DFT results

r2SCAN gives PdCd3 in #221 a density of states within about 0.4 eV of the Fermi level of 0.307 states/eV per atom.

PBE predicts that Pb substituting for Ag in AgLi5AlSn in R3m (1 in 4) has a density of states within about 0.4 eV of the Fermi level of 0.311 states/eV per atom.

r2SCAN gives C15 TaCo2 in Fd-3m a density of states within about 0.4 eV of the Fermi level of 1.003 states/eV per atom, a spin polarisation near the Fermi level of 2.85 % and a largest spin moment on one atom of 1.438 μB.

LDA gives Al substituting for Ni (Al_Ni) in NiCuSb2 in #164 (doped with 11.1% aluminum) a density of states within about 0.4 eV of the Fermi level of 0.396 states/eV per atom.

LDA predicts that N substituting for O (N_O) (site 1 of 3) in Mg4CoO5 in #166 (doped with 20% nitrogen) (remark: doubtful: the average over energy may be far from the value at the Fermi level itself, and can even change the other way) has a density of states within about 0.4 eV of the Fermi level of 0.019 states/eV per atom.

r2SCAN gives a neutral Se-on-Mo antisite defect (Se_Mo) in TaMoSe4 in #187 (periodic cell with 24 atoms) a density of states within about 0.4 eV of the Fermi level of 0.504 states/eV per atom.

PBEsol predicts that a neutral N-site vacancy (V_N) (site 3 of 3) in Ti3HfCN3 in #160 (32-atom simulation cell, +4.5% equibiaxial strain parallel to (0001)) has a density of states within about 0.4 eV of the Fermi level of 0.372 states/eV per atom.

r2SCAN predicts that Hf substituting for Zr (Hf_Zr) in Zr2CrB2 in #127 (1/12 substitution) (remark: not the ground state) has a density of states within about 0.4 eV of the Fermi level of 0.574 states/eV per atom, a spin polarisation near the Fermi level of -57.43 %, a net spin moment of the cell of 10.34 μB and a largest spin moment on one atom of 1.964 μB.

PBEsol+SOC gives TiNb2CN2 in #44 a density of states within about 0.4 eV of the Fermi level of 0.366 states/eV per atom.

LDA gives Zr substituting for Y (Zr_Y) in NaCl-type yttrium monophosphide (doped with 25% zirconium) a density of states within about 0.4 eV of the Fermi level of 0.221 states/eV per atom.

revPBE predicts that IrPt3Ag4 in #187 (remark: doubtful) has a density of states within about 0.4 eV of the Fermi level of 0.676 states/eV per atom.

MS2 predicts that rock-salt TiC in Fm-3m has a density of states within about 0.4 eV of the Fermi level of 0.138 states/eV per atom.